At the optB88-vdW level, a neutral missing Ru atom in Zr₅RuSb₃ (space group No. 193) (36-atom supercell) shows a N(E) within ~0.4 eV of E_F of 0.722 states/eV per atom.
According to LAK, a neutral Cu interstitial in CuGa₅ (space group No. 140) (24-atom supercell) has a N(E) within ~0.4 eV of E_F of 0.304 states/eV per atom.
At the DFT (LDA) level, an O dopant on a B site in FeNiB (space group No. 62) (1 of 8 replaced) shows a N(E) within ~0.4 eV of E_F of 0.728 states/eV per atom, a spin polarization near E_F of -44.95 %, a total spin magnetic moment of the cell of 19.11 Bohr magnetons and a highest spin moment of any atom of 2.314 Bohr magnetons.
At the DFT (r2SCAN) level, a neutral missing Nb atom in YNb₂Pd₉ (space group No. 123) (24-atom supercell) shows a N(E) within ~0.4 eV of E_F of 0.360 states/eV per atom.
At the optB88-vdW level, a neutral missing Ta atom in Zr₃TaC₂N₂ (space group No. 166) (32-atom supercell) shows a N(E) within ~0.4 eV of E_F of 0.259 states/eV per atom.
At the DFT (r2SCAN) level, a neutral missing Rh atom in Sr₂LaRh (space group No. 8) (36-atom supercell) shows a N(E) within ~0.4 eV of E_F of 0.852 states/eV per atom.
At the DFT (LDA) level, a neutral Ca-on-La antisite in BaCa₂LaNi (space group No. 123) (30-atom supercell) shows a N(E) within ~0.4 eV of E_F of 1.014 states/eV per atom.
At the OFR2 level, a Zr dopant on a W site (11-fold site) in WAl₄ (space group No. 8) (1 of 9 replaced) shows a N(E) within ~0.4 eV of E_F of 0.309 states/eV per atom.
At the r2SCAN-L level, a Sb dopant on a Ge site (site 2 of 8) in Co₃Ni₅Ge₈ (space group No. 6) (1 of 16 replaced) shows a N(E) within ~0.4 eV of E_F of 0.385 states/eV per atom.
At the MS-B86bl level, Nb₆SnGeC₂ (space group No. 38) shows a N(E) within ~0.4 eV of E_F of 0.486 states/eV per atom and an energy of mixing ΔE_mix (reference states: Nb₃SnC and Nb₃GeC, both in space group Cmcm) of 9.968 meV per atom.
At the optB88-vdW level, a Cr dopant on a W site in Ti₃WAl₂ (space group No. 123) (1 of 4 replaced) shows a N(E) within ~0.4 eV of E_F of 0.755 states/eV per atom.
According to DFT-PBEsol, a C dopant on a N site (next to 2 Hf and 4 Zr) in Hf₂Zr₂N₃ (space group No. 2) (1 of 12 replaced) has a N(E) within ~0.4 eV of E_F of 0.352 states/eV per atom.
According to DFT-PBEsol, SmRu₃B₂ (space group No. 191) has a N(E) within ~0.4 eV of E_F of 1.639 states/eV per atom, a spin polarization near E_F of 61.55 % and a highest spin moment of any atom of 5.387 Bohr magnetons.
According to hybrid DFT (HSE06), a Fe dopant on an Al site in gamma TiAl (dopant: Fe, 6.25%) (remark: doubtful: the cells may be in different spin or electronic states, so their differences needn't come from the stated change) has a N(E) within ~0.4 eV of E_F of 0.571 states/eV per atom.
According to r2SCAN+SOC, a Re dopant on a W site (next to 4 Mo and 4 W) in NbW₂Mo (space group No. 216) (1 of 16 replaced) has a N(E) within ~0.4 eV of E_F of 0.424 states/eV per atom.
At the DFT (r2SCAN) level, GdNi₇O₁₂ (space group No. 204) shows a N(E) within ~0.4 eV of E_F of 0.342 states/eV per atom, a spin polarization near E_F of -11.47 % and a highest spin moment of any atom of 6.753 Bohr magnetons.